DFT results

CoAl (11-20) (space group P-6m2, no. 187), 4.1 Å thin film; CHGNet 0.3.0 (machine-learned potential); surface energy γ: 1.74 J/m²
SbSe3 (space group P4/mmm), (100) surface, 8.7 Å film; GGA-PBEsol; surface energy γ: 0.12 J/m²
rock-salt InP (001), 8.2 Å thin film; GGA-PBEsol; surface energy γ: 0.54 J/m²; vs lab value: InP (F-43m): surface energy = 0.86 J/m² (single crystal, (110) face, indentation bend fracture)
AlBN2 (11-20) (space group P3m1, no. 156), 4.3 Å thin film; PET-OMAD-S (machine-learned potential); surface energy γ: 1.49 J/m²
Cu (001), 8.9 Å thin film; r2SCAN+rVV10; surface energy γ: 2.05 J/m²; vs lab value: Cu (Fm-3m): mean surface energy = 1.78 J/m²
Al3Cu4 (11-20) (space group R-3m, no. 166), 4.0 Å thin film; r²SCAN (remark: doubtful: it includes the strain energy of another functional's geometry); surface energy γ: 1.36 J/m²
LaRhGe3 (space group I4mm), (100) surface, 4.4 Å film; GGA-PBEsol; surface energy γ: 1.17 J/m²
HgMgSeTe (11-20) (space group R3m, no. 160), 4.4 Å thin film; GGA-PBE (remark: doubtful: it includes the strain energy of another functional's geometry); surface energy γ: 0.23 J/m²
BiNa3O4 (100) (space group I-42m, no. 121), 5.2 Å thin film; GGA-PBE; surface energy γ: 0.63 J/m²
tetragonal Fe2B (101) (space group I4/mcm, no. 140), 8.0 Å thin film; MACE-MPA-0 (machine-learned potential); surface energy γ: 2.74 J/m²
Zn2MgSe3 (010) (space group Imm2, no. 44), 12.2 Å thin film; GGA-PBE (remark: doubtful: it includes the strain energy of another functional's geometry); surface energy γ: 0.37 J/m²
Pb4HgPt (100) (space group I422, no. 97), 7.6 Å thin film; revPBE (remark: doubtful: it includes the strain energy of another functional's geometry); surface energy γ: 0.31 J/m²
NiFe (space group P-6m2), (11-20) surface, 4.9 Å film; r²SCAN (remark: doubtful: it includes the strain energy of another functional's geometry); surface energy γ: 2.23 J/m²
AgTi3S3 (0001) (space group P6_3/mmc, no. 194), 6.7 Å thin film; SevenNet-0 (machine-learned potential); surface energy γ: 0.63 J/m²
WMoSi4 (space group Cmme), (110) surface, 5.9 Å film; rev-vdW-DF2 (remark: doubtful: it includes the strain energy of another functional's geometry); surface energy γ: 2.60 J/m²
MoPt2-type Ni2V (001), 7.5 Å thin film; PET-OMAD-S (machine-learned potential); surface energy γ: 2.74 J/m²